Computed values

PbTa₅C₃Ge₃ (space group No. 156)
functional: DFT (PBEsol)
average DOS within approximately ±0.4 eV of the Fermi level: 0.581 states/eV per atom